{"compound": "vapor-phase protolysis InCp + CH3OH → In(CH3O) + C5H6", "method": "CCSD(T)//ωB97X-D3(BJ)", "remark": "the same calculation in ωB97M-V missed its lab check on activation energies; the saddle lies below the separated products; its basis overbinds saddles with such heavy atoms, so the barrier is probably too low", "activation enthalpy at 298 K relative to the separated reactants on the singlet surface [kJ mol⁻¹]": 65.2}
{"compound": "MoO2Cl2 + H2S → MoO(OH)(SH)Cl2 (addition, gas phase)", "method": "PW6B95-D3(BJ)//ωB97X-D3(BJ)", "remark": "not checked against measurements", "activation enthalpy at 298 K relative to the separated reactants on the singlet surface [kJ mol⁻¹]": 82.0}
{"compound": "gas-phase protolysis Ru(EtCp)(dmpd) + HI → Ru(dmpd)I + EtCpH", "system": "EtCpH: 1-ethylcyclopentadiene, dmpd: 2,4-dimethylpentadienyl", "method": "PBE0-D3(BJ)//ωB97X-D3(BJ)", "remark": "the same calculation in ωB97M-V missed its lab check on activation energies; a structure keeps a stray imaginary mode; a lower saddle may exist", "activation enthalpy at 298 K relative to the separated reactants on the singlet surface [kJ mol⁻¹]": 138.5}
{"compound": "gas-phase proton-transfer reaction IrF6 + H2O2 → Ir(OOH)F5 + HF", "method": "PW6B95-D3(BJ)//ωB97X-D3(BJ)", "remark": "the same calculation in ωB97M-V missed its lab check on activation energies; strong spin-orbit coupling is left out", "Δ‡H at 298 K (quartet path, vs. separated reactants) [kJ mol⁻¹]": 3.4}
{"compound": "the gas-phase silylation Ni(tmeda)Cl2 + SiHCl3 → Ni(SiCl3)(tmeda)Cl + HCl", "system": "tmeda: tetramethylethylenediamine", "method": "r²SCAN-D4//ωB97X-D3(BJ) (ωB97X-V for some structures)", "remark": "not checked against measurements", "298 K activation enthalpy for the triplet channel measured from the separated-reactant asymptote [kJ mol⁻¹]": 99.2}
{"compound": "gas-phase protolysis Pt(CH3)2(NH2)Cp + NH3 → Pt(CH3)(NH2)2Cp + CH4", "method": "ωB97M-V//ωB97X-D3(BJ)", "remark": "this method missed its lab check on activation energies", "activation enthalpy at 298 K relative to the separated reactants on the singlet surface [kJ mol⁻¹]": 172.7}
{"compound": "gas-phase abstraction Rh(EtCp)(CO)2 + O → Rh(cyclo[C(CH2CH2)CHCHCHCH])(CO)2 + OH", "method": "ωB97M-V//ωB97X-D3(BJ)", "remark": "this method missed its lab check on activation energies; the saddle lies below the separated products", "298 K activation enthalpy for the triplet channel measured from the separated-reactant asymptote [kJ mol⁻¹]": -29.0}
{"compound": "gas-phase reaction Mo(N(CH3)2)4 + Si(OH)(NH2)3 → Mo(OSi(NH2)3)(N(CH3)2)3 + HN(CH3)2", "system": "second reactant: a molecular model of a silanol on nitride; surface modeled: silicon nitride", "method": "PW6B95-D3(BJ)//ωB97X-D3(BJ)", "remark": "not checked against measurements", "activation enthalpy at 298 K relative to the separated reactants on the singlet surface [kJ mol⁻¹]": -9.6}